DFT results

Compound  Space group  Functional  Density of states at the Fermi level [per eV per atom]
tetragonal Au₅Zn₃  P4/mmm, #123  r2SCAN meta-GGA  0.23